First-principles data

Within DFT-r2SCAN, F on O's site next to Ge on Y's site in cubic Y2O3 (Ia-3) (charge -2, on the Y site with 6 O at 2.25 to 2.33 Å) is found to have a Bader charge of one Y atom 3.6 Å from the defect center of 2.12 e, a Bader charge of one Y atom 3.9 Å from the defect center of 2.14 e, a Bader charge of one O atom 4.0 Å from the defect center of -1.46 e, a Bader charge of one O atom 4.1 Å from the defect center of -1.46 e, a Bader charge of one O atom 4.3 Å from the defect center of -1.43 e and an average partial charge from Bader analysis of 2 yttrium atoms 4.5 Å away from the defect center of 2.21 e.